Calculations on thallium barium mercury fluoride (Tl2BaHgF6) (space group R-3, #148) with r2SCANh yield a calculated smallest direct gap of 4.42 eV and a theoretical density of 6.95 g/cm³.
Calculations on lithium gold fluoride (Li2AuF5) (space group I4/m, #87) with DFT (r2SCAN) yield a calculated smallest direct gap of 2.31 eV.
Calculations on beryllium manganese oxide (BeMnO2) (space group I-42d, #122) with DFT (r2SCAN) yield a calculated smallest direct gap of 3.09 eV.
With r2SCAN+rVV10, we obtain for GdBrCl (space group P3m1, #156) a calculated smallest direct gap of 1.37 eV.
Calculations on cesium silver manganese sulfide (Cs2AgMnS4) (space group I-4, #82) with DFT (PBE) yield a calculated smallest direct gap of 0.54 eV.
Experiment gives Mg2NiH4 (low-temperature monoclinic, C2/c) a band gap of 1.68 eV (powder, resistivity and reflection). Calculations on magnesium nickel hydride (Mg2NiH4) (space group C2/m, #12) with hybrid DFT (HSE06) yield a calculated smallest direct gap of 2.25 eV.
With hybrid DFT (HSE06), we obtain for rubidium aluminum fluoride (RbAlF4) (space group P4/mmm, #123) a calculated smallest direct gap of 9.71 eV, a theoretical density of 3.65 g/cm³ and an energy above the lowest-energy combination of other phases of -11 meV/atom.
With DFT (PBEsol), we obtain for lithium beryllium fluoride (Li2BeF4) (space group Fd-3m, #227) a calculated smallest direct gap of 8.88 eV.